Computed values

[r2SCAN+rVV10 with HSE06 band edges] ordered Mg0.5Zn0.5Se in P3m1, substitutional fluorine on the selenium site, Wyckoff position 1b at (1/3, 2/3, 0.13), growth conditions that minimize the defect formation energy: formation energy with the Fermi level at midgap = 0.88 eV
[r²SCAN] AlCu (2 0 -1) in C2/m, Al-terminated, with Cu beneath: azimuthally averaged tensile surface stress = -0.9 N/m
[r2SCAN+rVV10 with HSE06 band edges] C12H12Br2CdN2O2 in P-1, bromine-site vacancy, host decomposition products as atomic reservoirs (remark: further charges may be stable): defect formation energy at the valence band maximum (q = +1) = -1.23 eV
[r²SCAN] YAsSe in Pnma, neutral Y vacancy, Y-rich: ΔE_f = 7.3 eV
[r2SCAN+rVV10] ScLaC (0 1 2) in Pmmn, LaSc-terminated, with C beneath: specific surface energy = 1.0 J/m2
[r2SCAN+rVV10] Sr6PN in C2/m: ΔE_f = -0.6 eV/atom
[r²SCAN] Sc4GeTe3 in I4/mmm, (100) surface, ending in Sc4GeTe3 over Sc4GeTe3: perpendicular relaxation of the outermost germanium atoms away from the slab's central plane = -0.07 Å, perpendicular relaxation of the outermost tellurium atoms away from the slab's central plane = 0.27 Å
[r2SCAN with HSE06 band edges] ZnAl2S4 in Fd-3m, S on Al's site: (0/+) defect level above the top of the valence band = 1.92 eV, (0/+) defect level below the bottom of the conduction band = 1.52 eV, (−/0) defect level above the top of the valence band = 2.33 eV, (−/0) defect level below the bottom of the conduction band = 1.10 eV
[r²SCAN] PdEuKO3 (2 0 1) in C2/m, O-terminated, with Eu beneath: calculated electronic band gap of the surface = 0.00 eV
[r2SCAN+rVV10] ZrZnCl6 in P-31c: vertical distance between the top and bottom atoms of a layer = 2.83 Å, layer strain upon isolation from the bulk = 0.3 %, interlayer distance in the bulk crystal = 5.87 Å, shortest distance between atoms in adjacent layers = 3.65 Å
[r²SCAN] Fe4MnSiB2 (0 0 1) in I4/mcm, terminated by 2 Fe, with MnB2 beneath: work function φ = 4.2 eV
[r²SCAN] NiLuO3 (1 0 0) in Imma, terminated by half a layer of O, with LuNiO beneath: perpendicular relaxation of the outermost oxygen atoms away from the slab's central plane = -0.40 Å